Calculated properties

[r2SCAN meta-GGA] Tb₂PtAl₆Si₄ in R3̄m, #166 (remark: metallic, and in good metals electrons carry most of the heat): κel at 300 K from the Wiedemann–Franz relation = 46 W m-1 K-1, bulk-to-shear modulus ratio = 1.70, longitudinal wave speed cL = 5.67 km/s, transverse acoustic velocity = 3.25 km/s, mean acoustic wave velocity = 3.61 km/s, Debye temp. = 400 K, minimal lattice thermal conductivity (k_min) = 0.94 W m-1 K-1
[r2SCAN shifted to the HSE06 gap] alpha-NaTiO(PO₄): RI (long-wavelength limit) = 1.87, electronic contribution to the dielectric constant = 3.49, n at 589 nm = 1.91, double refraction at long wavelengths = 0.228, birefringence (λ = 589 nm) = 0.254, Vd = 27
[r2SCAN meta-GGA] Mg4InBi in P4/mmm: indium 5s density of states at the Fermi energy per eV per indium atom = 0.001, indium 5p density of states at the Fermi energy per eV per indium atom = 0.23, bismuth 6s density of states at the Fermi energy per eV per bismuth atom = 0.001, bismuth 6p density of states at the Fermi energy per eV per bismuth atom = 0.069
[r2SCAN meta-GGA] Ti₂CoCu in P4/mmm, #123: magnetic moment = 0.01 μ_B/atom
[r2SCAN meta-GGA] Fr₂LiMnH₆ in P3̄m1, #164: H quadrupolar coupling constant CQ (absolute value) = 0.051 MHz, highest nuclear quadrupole resonance frequency of hydrogen = 0.039 MHz
[r2SCAN+rVV10] TlAg₃HfTe₄ in P4̄3m, #215: Tl 6s orbital occupancy per atom = 1.9, barycentre of the filled part of the Tl 6s band referenced to the valence band edge Ev = -4.61 eV, Tl 6p orbital occupancy per atom = 1.1, Ag 4d orbital occupancy per atom = 9.9, barycentre of the filled part of the Ag 4d band referenced to the valence band edge Ev = -3.70 eV, Hf 5d orbital occupancy per atom = 3.0
[HSE06 hybrid DFT] K₃Ce₂ZrSe₆ in C2/m, #12: theoretical minimum vertical gap between the valence and conduction bands = 0.62 eV
[r2SCAN meta-GGA] SrYZn10 in Pmmm: strontium 4d density of states at the Fermi energy per eV per strontium atom = 0.64, yttrium 4d density of states at the Fermi energy per eV per yttrium atom = 0.86, zinc 3d density of states at the Fermi energy per eV per zinc atom = 0.007
[r2SCAN+rVV10] Rb(H₂Se)(SeH) in Cmc2₁, #36: theoretical E_gap = 3.49 eV
[r2SCAN+U] SnVO₂ in C2/m, #12: density of states at the Fermi level = 0.12 per eV per atom
[r2SCAN meta-GGA] BaSm₂ZnO₅ in Pnma, #62: bulk modulus B0 = 132 GPa
[r2SCAN meta-GGA] HfNb₂AlC₂ in P6₃/mmc, #194: R at λ = 450 nm = 45 %, R at λ = 550 nm = 46 %, R at λ = 633 nm = 51 %, R at λ = 650 nm = 52 %
[r2SCAN shifted to the HSE06 gap] SnF₂ in P4₂/mnm, #136: direct absorption onset at α = 1 μm⁻¹ = 3.75 eV, theoretical blueshift of the absorption onset from the bandgap = 0.24 eV, direct absorption onset at α = 10 μm⁻¹ = 4.16 eV, α_direct at λ = 589 nm = 0.00 per μm, ideal PCE at 0.5 μm absorber thickness (direct transitions only) = 0.3 %
[r2SCAN+rVV10] Cs2SbBr6Cl in Fm-3m: Bader volume averaged over Cs sites = 42.3 Å^3, Bader volume averaged over Sb sites = 16.2 Å^3, Bader volume averaged over Br sites = 38.4 Å^3, Bader volume averaged over Cl sites = 27.7 Å^3
[r2SCAN meta-GGA] La₈Zr in I4/mmm, #139: main component Vzz of the EFG tensor at Zr = 1.18 ×10²¹ V/m², EFG asymmetry (Zr) = 0.00, Zr quadrupolar coupling constant CQ (absolute value) = 5.00 MHz, highest nuclear quadrupole resonance frequency of zirconium = 1.50 MHz
[r2SCAN meta-GGA] Sc₃Sn₄ in Cmcm, #63: density of states at the Fermi level = 0.40 per eV per atom
[r2SCAN meta-GGA] PtSi in R3̄m, #166: imaginary part of the interband dielectric function at 3 eV = 7.2, imaginary part of the interband dielectric function at 5 eV = 7.9
[r2SCAN meta-GGA] double perovskite Ca₂InSbO₆: volume = 12.5 Å³/atom
[r2SCAN+rVV10 shifted to the HSE06 gap] NaRaPS4 in P21/m: RI at 589 nm (38° from the c axis) = 2.05, index of refraction along b at a wavelength of 589 nm = 2.09, 589 nm refractive index along an indicatrix axis inclined at 26° to a = 2.10
[r2SCAN+U] NiMnFeO₄ in Imma, #74: magnetization = 0.16 T
[r2SCAN meta-GGA] YCuAuSi2 in I-4m2: volume = 17.0 Å³/atom
[r2SCAN shifted to the HSE06 gap] KRhF₄ in P2₁/c, #14: principal refractive index at 589 nm (axis close to the bc-plane normal) = 1.69, RI at 589 nm (3° from the c axis) = 1.80, index of refraction along b at a wavelength of 589 nm = 1.84
[r2SCAN+rVV10] CaY2Te3 in Immm: R at λ = 450 nm = 16 %, R at λ = 550 nm = 10 %, R at λ = 633 nm = 13 %, R at λ = 650 nm = 16 %
[r2SCAN meta-GGA] MgCu₆Zn₅ in Cmmm, #65: imaginary part of the interband dielectric function at 3 eV = 14, imaginary part of the interband dielectric function at 5 eV = 4.6
[r2SCAN meta-GGA] BaPdInSn₂ in I4mm, #107: Pd quadrupolar coupling constant CQ (absolute value) = 16.5 MHz, highest nuclear quadrupole resonance frequency of palladium = 4.96 MHz, main component Vzz of the EFG tensor at In = -8.56 ×10²¹ V/m², EFG asymmetry (In) = 0.00, In quadrupolar coupling constant CQ (absolute value) = 160 MHz, highest nuclear quadrupole resonance frequency of indium = 26.6 MHz
[r2SCAN+U] orthorhombic SmCoO₃: shear modulus = 106 GPa, E = 271 GPa, negative ratio of transverse to axial strain = 0.28, ρ = 8.08 g/cc, modulus of hydrostatic compression = 205 GPa, A^U = 0.44 [expt.: density 8.04 g/cm³ (perovskite, from unit-cell volume)]
[r2SCAN meta-GGA] P₂I₂O₉ in Cc, #9: volume = 15.4 Å³/atom
[r2SCAN meta-GGA] HfIr6Ga5 in Immm: density of states at the Fermi level = 0.26 per eV per atom
[r2SCAN meta-GGA] AcOsH₅ in Cmcm, #63: energy above the hull (EAH) = 0.0 meV/atom, crystal binding energy relative to isolated atoms = 3.85 eV/atom, ρ = 9.27 g/cc, ΔHf (incl. SOC) = -0.511 eV/atom
[r2SCAN+U+rVV10] K3Cu2PdBr9 in P-3m1: main component Vzz of the EFG tensor at Cu = 0.58 ×10²¹ V/m², EFG asymmetry (Cu) = 0.00, Cu quadrupolar coupling constant CQ (absolute value) = 3.09 MHz, highest nuclear quadrupole resonance frequency of copper = 1.54 MHz
[r2SCAN meta-GGA] Rb₂Pb₂Si₂O₇ in P3̄m1, #164: theoretical minimum vertical gap between the valence and conduction bands = 3.82 eV, theoretical electronic band gap Eg with SOC included = 3.68 eV
[r2SCAN meta-GGA] CaCuGe₂ in Cmcm, #63: shortest Cu–Ge bond length = 2.36 Å, shortest Ca–Cu bond length = 3.15 Å